Calculated properties

the reaction Cu(dmap)2* → Cu(CH3N(CH3)CH2C(CH3)O)(dmap)* + H* on Al/Cu-terminated θ-CuAl2(101), dmap: 1-dimethylamino-2-propoxide by r2SCAN+rVV10//rev-vdW-DF2 (remark: the same calculation in rev-vdW-DF2 missed its lab check; a bond is so stretched that an adsorbate may be little more than its pieces; the barrier may be far too high, as the path may not begin at the reactant's lowest pose; it probably has a faster way to split) → activation energy (E_a) relative to the adsorbed reactant state 1.67 eV
bare MgO(100), Ta atom (bonded to 5 Cl, and to O of the surface) of intact adsorbed TaCl5, coverage 0.71 per nm² by r2SCAN on r2SCAN+rVV10 geometries (remark: a bond of the surface opens; less sure, as electrons probably drifted into a level that the hole pulls down) → Bader charge on Ta in the core-hole state, including the charge of the hole 2.30 e, core-hole-induced increase in the adsorbate's Bader electron count (overestimates CT) 0.48
In2O3 with an amorphous structure, O atom (bonded to 3 In; 3.26 Å from the defect) at interstitial H (charge -1; as a hydroxyl; nearest metals In at 2.5 Å, In at 2.6 Å, In at 2.8 Å, In at 2.9 Å and In at 3.3 Å) by HSE06 on r2SCAN geometries (remark: such values missed their lab check; a learned potential made the glass; it may ionize in a larger cell; metals trap two of the electrons, and in HSE06 such forms are almost never as stable as charge +1) → C_Q(¹⁷O) 5.20 MHz
surface decomposition of AlH2I* to AlHI* + H* on the Al termination of NiAl(100) by r2SCAN+rVV10//rev-vdW-DF2 (remark: the same calculation in rev-vdW-DF2 missed its lab check) → activation energy (E_a) relative to the adsorbed reactant state 0.59 eV, E_TS relative to the gas-phase reactant -2.58 eV
orthorhombic ZrSi2 (space group Cmcm, orthorhombic), migration of the He interstitial, at the highest saddle for diffusion along [001], He next to 2 Zr and 4 Si by r2SCAN → minimum He-Zr distance 1.97 Å, minimum He-Si distance 2.31 Å, He offset from the nearest ideal Zr position 1.82 Å, jump length of He 1.66 Å
MoSi2 (space group I4/mmm), dissolved Co, rich limits set by the pure elements or spontaneous vacancies, ignoring other compounds by r2SCAN (remark: not checked against measurements; may not be converged with the cell's size; this route is in doubt) → activation energy for interstitial diffusion at equilibrium under Mo-rich conditions, referenced to the most stable site 4.57 eV, activation energy for interstitial diffusion at equilibrium under Si-rich conditions, referenced to the most stable site 5.19 eV
amorphous In-Ga-Zn oxide (In:Ga:Zn = 10:1:1), O atom (bonded to 4 In at 2.11 to 2.53 Å), defect-free, quenched sample 7 by HSE06 on r2SCAN geometries (remark: such values missed their lab check; a learned potential made the glass) → C_Q(¹⁷O) -1.10 MHz
non-crystalline In-Zn oxide of metal composition In:Zn = 5:1, O atom (bonded to 2 In and 1 Zn; 1.75 Å from the defect) at interstitial H (charge -1; as a hydroxyl; nearest metals In at 2.6 Å, In at 2.6 Å, In at 2.7 Å, Zn at 2.9 Å and In at 2.9 Å) by r2SCAN (remark: not checked against measurements; a learned potential made the glass; it may ionize in a larger cell; metals trap two of the electrons, and in HSE06 such forms are almost never as stable as charge +1; includes a lasting rearrangement of the glass; without the cell's charged background, about 0.2 eV higher per unit of positive charge; with the core hole its sign may differ) → initial-state O 1s binding energy relative to the average for oxygen in the defect-free film -0.05 eV, ΔE_B(O 1s, initial state) with respect to the same site in the defect-free cell 0.42 eV
In_5 on bare Si(100)-p(2×2) with tilted (buckled) dimers, lowest heaped or upright form by r2SCAN+rVV10 → d_min(In-In) in the cluster 2.80 Å, distance to the nearest surface Si atom 2.64 Å, Hirshfeld net spin population N↑ − N↓ of the cluster 0.3 Bohr magnetons, adhesion energy from a single-point free-cluster reference at the supported geometry (positive if bound) 10.22 eV
amorphous-phase Y2O3, reaction Y-O + NH3 → Y-NH2 + H-O of one molecule with one Y-O bond, at one 2.44 Å bond picked as typical, with the attacked Y bonded to 6 O, and the leaving O to 4 Y at angles of 100°, 106° and 142° to the bond by PBE0-D3(BJ) on r2SCAN+rVV10 geometries (remark: the same calculation in r2SCAN+rVV10 missed its lab check on reaction energies; a learned potential made the glass; other bonds change too; the search is unsure in glasses with a metal; the attacked bond doesn't fully break; counted from a lower form of the glass) → Δ_rE relative to the infinitely separated molecule and glass, negative if exoergic 0.15 eV
gaseous FeI(CO)4, name: tetracarbonyliodoiron by G0W0@ωB97X-D3(BJ)//ωB97X-D3(BJ) (remark: not checked against measurements) → E_B of occupied level 13 (numbered from the HOMO, degenerate levels grouped) 10.4 eV, E_B of occupied level 14 (numbered from the HOMO, degenerate levels grouped) 15.3 eV, E_B of occupied level 15 (numbered from the HOMO, degenerate levels grouped) 15.4 eV, E_B of occupied level 16 (numbered from the HOMO, degenerate levels grouped) 15.5 eV, E_B of occupied level 17 (numbered from the HOMO, degenerate levels grouped) 16.6 eV, E_B of occupied level 18 (numbered from the HOMO, degenerate levels grouped) 17.0 eV
Ti_6 on bare CoSi2(111) terminated by a Si-Co-Si trilayer, lowest heaped or upright form by r2SCAN+rVV10 (remark: the heaped form may be barely stable, or a saddle) → d_min(Ti-Ti) in the cluster 2.65 Å, distance to the nearest surface Co atom 2.37 Å, total Bader charge of the cluster 4.49 e, Hirshfeld net spin population N↑ − N↓ of the cluster 6.6 Bohr magnetons, adhesion energy from a single-point free-cluster reference at the supported geometry (positive if bound) 19.53 eV
elementary step CH3C(CH)(CH3)NH2* + * → CH3C(C)(CH3)NH2* + H* on W(110) by harmonic transition-state theory on optB88-vdW//rev-vdW-DF2 (remark: the same calculation in rev-vdW-DF2 missed its lab check on barriers) → log10 k_f(200 °C) in s⁻¹ 11.3, log10 k_f(300 °C) in s⁻¹ 11.6, log10 k_f(400 °C) in s⁻¹ 11.9, log10 of the reverse reaction rate per site in s⁻¹ at unit coverages and 300 °C 4.9
a-InGaZnO (In:Ga:Zn = 2:3:1), In atom (with a share of the trapped electrons; neighbours O at 2.14, 2.16, 2.17 and 2.28 Å; nearest metal In at 2.95 Å; 1.53 Å from the defect) at an O vacancy with one H 3.4 Å away (charge -1; as H on metal; the missing O was bonded to 2 In, 1 Ga and 1 Zn; the metals nearest to the vacant site are In at 1.5 Å, In at 1.8 Å, In at 2.6 Å, In at 2.8 Å and Ga at 3.4 Å) by r2SCAN (remark: not checked against measurements; a learned potential made the glass; metals trap two of the electrons, and in HSE06 such forms are almost never as stable as charge +1; without the cell's charged background, about 0.2 eV higher per unit of positive charge; with the core hole its sign may differ) → initial-state In 1s binding energy relative to the average for indium in the defect-free film 0.23 eV, ΔE_B(In 1s, initial state) with respect to the same site in the defect-free cell 0.62 eV
CdF2(111), reaction Cd(Me2amd)2* → Cd vacancy + Cd(Me2amd)2(g) (Me2amd = N,N'-dimethylacetamidinate) at a top Cd atom (originally bonded to 7 F), 1.50 nm² cell by RPBE//r2SCAN+rVV10 (remark: not checked against measurements; a state may be metastable) → etch product desorption energy 0.33 eV
clean Au(111) surface after uptake of 6.9 F atoms/nm², removal of one surface atom as Au(g), 0.87 nm² cell by RPBE//r2SCAN+rVV10 (remark: not checked against measurements; a rebuilt layer, which a real surface needn't reach; an upper bound) → removal energy at the easiest site found, with any ligands taken from the surface 2.45 eV
reactant-side complex (gas-phase protolysis, SiH2IOH + H2O → SiH2(OH)2 + HI), singlet by ωB97X-D3(BJ) → Si–I separation for the bond that undergoes scission in the reaction 2.45 Å, Mayer bond order (MBO) of the Si–I bond cleaved during the reaction 1.05, H–O separation for the bond that undergoes scission in the reaction 0.97 Å, Mayer bond order (MBO) of the H–O bond cleaved during the reaction 0.97, Si–O separation for the bond created by the reaction 3.61 Å, Mayer bond order of the new Si–O bond made by the reaction 0.00
parallel bilayer of MoSi2N4 with its upper layer shifted 5/12 of the cell's long diagonal from AbBcBbA AbBcBbA stacking, at +2% biaxial strain, sites lettered from the bottom, anions in capitals, AbBcBbA BcCaCcB is at 1/3 by r2SCAN+rVV10 (remark: not checked against measurements) → energy vs. the AbBcBbA BcCaCcB stacking 8.04 meV per unit cell, d_int (distance between the layers' facing atomic planes) 3.034 Å, Δφ (electrostatic potential in vacuum, above minus below) 106.9 mV
the reaction Al(CH3CH(CH2)CH3)(Cp)* → Al(Cp)* + CH3CH(CH2)CH3* on Al-terminated γ-TiAl(110) by harmonic transition-state theory on optB88-vdW//rev-vdW-DF2 (remark: the same calculation in rev-vdW-DF2 missed its lab check on barriers; no saddle, as the path falls straight to the products) → log10 k_f(200 °C) in s⁻¹ 10.5, log10 k_f(300 °C) in s⁻¹ 10.8, log10 k_f(400 °C) in s⁻¹ 11.0, log10 of the reverse reaction rate per site in s⁻¹ at unit coverages and 300 °C 10.2
a-InGaZnO (In:Ga:Zn = 2:1:3), In atom (bonded to 5 O and 1 H; to 5 O without the defect; 1.88 Å from the defect) at interstitial H (charge -1; as H on metal; nearest metals Zn at 1.9 Å, In at 1.9 Å, Zn at 2.1 Å, Zn at 2.2 Å and In at 3.4 Å) by HSE06 on r2SCAN geometries (remark: such values missed their lab check, which had only other elements; a learned potential made the glass; usually not the lowest form at this charge; includes a lasting rearrangement of the glass) → ¹¹⁵In NQCC (C_Q) 247 MHz
non-crystalline Ga-Zn oxide of metal composition Ga:Zn = 1:2, Ga atom (with a share of the trapped electrons; neighbours O at 1.86, 1.87 and 1.99 Å; nearest metal Zn at 2.44 Å; 2.39 Å from the defect) at interstitial H (charge -1; as a hydroxyl; nearest metals Ga at 2.4 Å, Zn at 2.5 Å, Zn at 2.5 Å, Zn at 2.7 Å and Zn at 2.7 Å) by r2SCAN (remark: such values missed their lab check; a learned potential made the glass; metals trap two of the electrons, and in HSE06 such forms are almost never as stable as charge +1; includes a lasting rearrangement of the glass) → nuclear quadrupole coupling constant C_Q of ⁷¹Ga -26.6 MHz, EFG tensor asymmetry 0.67
MgZnO2 (Pmc21) with Ta on 6.25% of the Zn sites (1.3×10²¹ cm⁻³), ordered alloy, periodic array of neutral dopants, at the undoped r2SCAN lattice, site symmetry m, no spin-orbit coupling by HSE06 on r2SCAN geometries (remark: not checked against measurements; another form is close in energy, and other methods may prefer it; its carriers are neither clearly free nor bound) → mean energy of the lowest Ta d resonance in the conduction band relative to the VBM 5.56 eV, bottom of the lowest-lying tantalum d band within the conduction band, with respect to the VBM 5.39 eV, top of the lowest Ta d level in the conduction band above the valence band edge 5.86 eV, occupancy of the lowest-energy Ta d-like state in the CB 0.0 %, PDOS weight on Ta of the lowest Ta-d conduction-band level 67 %
an As vacancy near the interface of pseudomorphic Al0.25Ga0.75As on GaAs(001), 0.7 Å into the GaAs from interface 1, at a site bonded to 4 Ga by TASK (remark: one site in one model; a metastable level in HSE06; the same calculation in HSE06 missed its lab check) → energy of the +1/0 transition level relative to the valence-band edge of GaAs 0.67 eV, energy of the 0/-1 transition level relative to the valence-band edge of GaAs 0.58 eV
rhombohedral ZnInGaO4 (space group R3m, rhombohedral), Al replacing Ga (Al(Ga)), ordered model, neutral, 1e20 defects/cm³ by HSE06 (partly with r2SCAN force constants) + T-matrix and Boltzmann transport (remark: the same calculation in r2SCAN missed its lab check; the real, disordered material conducts heat much less well) → average defect scattering rate of 1.5 THz phonons from mass contrast alone 0.17 ns⁻¹, average defect scattering rate of 4 THz phonons from mass contrast alone 2.5 ns⁻¹
cubic Ni3Al (space group Pm-3m, cubic), one N atom captured by the Al monovacancy, N next to 5 Ni, one Ni atom moved from its own site to a site of Al by r2SCAN (remark: run without spin, though r2SCAN would give the crystal moments) → N LVM energy (lowest of 3 modes, fixed host) 60 meV, N vibrational energy ħω (middle of three modes, frozen host lattice) 85 meV, vibrational quantum hν of N in a rigid host (stiffest of three modes) 85 meV
wurtzite AlN (space group P63mc, hexagonal), N vacancy defect adjacent to Ca replacing Al (Vac(N)–Ca(Al)), net spin 0 μB at charge +2 and 1 μB at charge +1 by HISS (remark: such values missed their lab check) → reorganisation energy λ for q = +2, starting at the q = +1 equilibrium geometry 1.22 eV, Huang–Rhys factor S for relaxation in charge state +2 from the geometry of charge state +1 31, effective mode energy in charge state +2, one-dimensional +2/+1 configuration coordinate 34 meV, reorganisation energy λ for q = +1, starting at the q = +2 equilibrium geometry 1.29 eV, Huang–Rhys factor S for relaxation in charge state +1 from the geometry of charge state +2 30, effective mode energy in charge state +1, one-dimensional +2/+1 configuration coordinate 39 meV
amorphous In-Zn oxide (In:Zn = 1:2), O atom (bonded to 2 In and 2 Zn at 1.99 to 2.11 Å), defect-free, quenched sample 6 by r2SCAN (remark: such values missed their lab check; a learned potential made the glass; the sign means little, as η is near 1) → C_Q(¹⁷O) 2.61 MHz, EFG tensor asymmetry 0.90
RuSi (space group Pm-3m), under a constant hydrostatic tension of 2 GPa, in shear on (110) along [001], other stresses relaxed, stress and strain counted from the hydrostatic state by PBEsol (remark: past the first instability in r2SCAN) → true shear stress at a shear strain of 35% 16.3 GPa, true shear stress at a shear strain of 38.5% 16.1 GPa
P on Si's site with added H near the interface of nitrided SiO2 on 4H-SiC(11-20), 2.2 Å into the 4H-SiC from interface 1 by HSE06 (remark: one site in one model; shallow levels aren't counted; its depth differs with its charge) → thermodynamically stable charge state with E_F at the 4H-SiC valence band maximum 2 e, equilibrium charge state at E_F = E_C in 4H-SiC 0.00 e
CH2OH adsorbed on a (211) rhodium surface already carrying 1.7 acetylacetonate groups per square nanometer, 1.78 nm² cell, acac: acetylacetonate by optB88-vdW//rev-vdW-DF2 (remark: the same calculation in rev-vdW-DF2 missed its lab check on clean surfaces) → energy of formation from CH4(g), H2O(g) and H2(g) 0.54 eV
amorphous In-Ga oxide (In:Ga = 1:1), O atom (bonded to 1 In and 3 Ga; to 1 In and 2 Ga without the defect; 2.33 Å from the defect) at interstitial H (charge -1; as H on metal; nearest metals Ga at 1.5 Å, Ga at 1.7 Å, Ga at 2.9 Å, In at 3.0 Å and In at 3.3 Å) by HSE06 on r2SCAN geometries (remark: such values missed their lab check; a learned potential made the glass; usually not the lowest form at this charge) → C_Q(¹⁷O) 5.31 MHz
a single Au adatom on Ni(111) under 1.5% of biaxial tension by transition-state theory on r2SCAN+rVV10 with RPBE's prefactor (remark: not checked against measurements; only a scale, as the barrier is under 3 kT) → Γ_hop per path in the easiest direction at 250 °C 8.7e+10 s⁻¹, Γ_hop per path in the easiest direction at 400 °C 1.5e+11 s⁻¹